{"compound": "Pt2Si", "space_group": "I4/mmm", "system": "free-standing 2.96 nm thick (101) film, 27 atomic layers, both faces Pt-terminated and cut 0.82 Å above the next Si layer, 300 K, current along [010], by projection on atomic spheres", "method": "r2SCAN", "fraction of the ballistic conductance carried by layer 7 from the top (Pt) [%]": 5.2, "fraction of the ballistic conductance carried by layer 8 from the top (Si) [%]": 1.0, "fraction of the ballistic conductance carried by layer 9 from the top (Pt) [%]": 5.0, "fraction of the ballistic conductance carried by layer 10 from the top (Pt) [%]": 4.8, "fraction of the ballistic conductance carried by layer 11 from the top (Si) [%]": 0.9, "fraction of the ballistic conductance carried by layer 12 from the top (Pt) [%]": 4.7}